Computed values

1. 2H-vanadium diselenide: DFT (LDA) (remark: doubtful: the moment doesn't fit the electron count, so bands are partly filled on this k-mesh) largest local magnetic moment (spin contribution) 1.014 μ_B
2. cubic InLaF$_6$ in Fm$\bar{3}$m, neutral hydrogen at an interstitial site (H$_\text{i}$), calculated in a cell of 32 atoms: MS1 (remark: doubtful: differences from other cells or methods may come from unequal k-meshes, smearings or other settings) largest local magnetic moment (spin contribution) 0.384 μ_B
3. ErBi2O4I in No. 123: DFT-r2SCAN largest local magnetic moment (spin contribution) 2.946 μ_B
4. (010) double perovskite NiMnLa$_2$O$_6$ surface in P2$_1$/c, 8.1-Å-thick slab: r²SCAN+rVV10 largest local magnetic moment (spin contribution) 2.728 μ_B
5. orthorhombic ZnAgCr$_4$Te$_4$Se$_4$ in Imm2: HISS largest local magnetic moment (spin contribution) 3.304 μ_B
6. tetragonal Tb$_2$O$_2$Te (terbium oxytelluride) in I4/mmm: DFT-r2SCAN largest local magnetic moment (spin contribution) 5.876 μ_B
7. Sc12Al4PO23 in P1: r²SCAN+rVV10 largest local magnetic moment (spin contribution) 0.451 μ_B
8. (010) monoclinic SnBi$_2$FeO$_6$ surface in P2$_1$/c, 6.0-Å-thick slab: DFT-HSE06 largest local magnetic moment (spin contribution) 3.501 μ_B
9. KMnF$_3$ (potassium manganese fluoride), (100)-oriented film, t ≈ 9 Å, outermost F atoms replaced with Br: DFT-r2SCAN largest local magnetic moment (spin contribution) 4.414 μ_B
10. tetragonal FeGa$_7$N in I4mm: DFT-HSE06 largest local magnetic moment (spin contribution) 3.182 μ_B
11. monoclinic VSrO$_3$ in P2$_1$/m: DFT-PBEsol largest local magnetic moment (spin contribution) 0.769 μ_B
12. orthorhombic BaMnF$_4$ (barium manganese fluoride) in Cmc2$_1$, (010) surface plane, 15.1-Å-thick slab: DFT-r2SCAN (remark: not the ground state) largest local magnetic moment (spin contribution) 4.367 μ_B
13. trigonal PbAgCsF$_6$ in P312, gallium at the lead position (GaPb), dopant: Ga, 25%: DFT-PBEsol largest local magnetic moment (spin contribution) 0.241 μ_B
14. Zr3VO in Cmcm: DFT-HSE06 largest local magnetic moment (spin contribution) 2.275 μ_B
15. tetragonal Al$_5$GaP$_6$ in P$\bar{4}$m2, neutral missing phosphorus atom (VP) (site 2 of 3), calculated in a cell of 48 atoms: DFT-r2SCAN largest local magnetic moment (spin contribution) 0.076 μ_B
16. orthorhombic BiVO$_3$ in Pnma: DFT-r2SCAN largest local magnetic moment (spin contribution) 1.650 μ_B
17. hexagonal HCoOCl in P6$_3$mc: DFT-PBEsol largest local magnetic moment (spin contribution) 2.524 μ_B
18. trigonal MnCa$_2$I$_6$ in P$\bar{3}$1m, free-standing 2D crystal, 2 monolayers: DFT (LDA) largest local magnetic moment (spin contribution) 4.290 μ_B
19. (11$\bar{2}$0) trigonal IrBaSbO$_6$ surface in P312, 10.6-Å-thick slab: DFT-HSE06 largest local magnetic moment (spin contribution) 0.568 μ_B
20. ilmenite-type calcium stannate, molybdenum at the tin position (MoSn), sublattice concentration 1/6: DFT-r2SCAN (remark: doubtful) largest local magnetic moment (spin contribution) 1.246 μ_B
21. BaOsF6 in R-3m: HISS largest local magnetic moment (spin contribution) 1.281 μ_B
22. rhombohedral MnPbMg$_2$O$_6$ in R3: PBEsol+U largest local magnetic moment (spin contribution) 2.815 μ_B
23. delafossite silver indium oxide, mercury at the indium position (HgIn), sublattice concentration 1/7: AM05 largest local magnetic moment (spin contribution) 0.062 μ_B
24. trigonal Fe$_2$NbBa$_3$O$_9$ in P$\bar{3}$m1, lanthanum at the barium position (LaBa) (site 2 of 2), dopant: La, 16.7%: DFT-HSE06 largest local magnetic moment (spin contribution) 4.089 μ_B